DFT results

Formula; Space group; Case; Functional; Result
FeSi-type RuSi; P213; interstitial Co; HSE06; "minimum Co–Si interatomic distance in charge state +1 2.06 Å; minimum Co–Si interatomic distance in charge state 0 2.06 Å; minimum Co–Si interatomic distance in charge state -2 2.06 Å"
c-Si; -; Co on a lattice site; HSE06; "minimum Co–Si interatomic distance in charge state +1 2.37 Å; cobalt displacement from the lattice site in the +1 charge state 0.05 Å; minimum Co–Si interatomic distance in charge state 0 2.34 Å; cobalt displacement from the lattice site in the 0 charge state 0.00 Å; minimum Co–Si interatomic distance in charge state -1 2.31 Å; cobalt displacement from the lattice site in the -1 charge state 0.01 Å"
GeSi3; P-4m2; Co-for-Si substitution, ordered alloy, Wyckoff 1c, site NN: 4 Si, d_avg = 2.36 Å; r²SCAN; "minimum Co–Si interatomic distance in charge state +1 2.22 Å; cobalt displacement from the lattice site in the +1 charge state 0.12 Å; minimum Co–Si interatomic distance in charge state 0 2.22 Å; cobalt displacement from the lattice site in the 0 charge state 0.04 Å"
3C-SiC; F-43m; Co interstitial; DD-RSH-CAM; "minimum Co–Si interatomic distance in charge state +2 2.10 Å; minimum Co–C interatomic distance in charge state +1 1.82 Å; minimum Co–C interatomic distance in charge state 0 1.96 Å"